r2SCAN meta-GGA predicts that NaLi5B2N4 (Cmcm) has a ρ_calc of 1.89 g/cm³, an energy relative to the most stable decomposition products of 26 meV per atom and a crystal binding energy relative to isolated atoms of 4.27 eV per atom.
r2SCAN meta-GGA predicts that Cs2BiOF3 (Pmc21) has a calculated bandgap energy of 3.08 eV.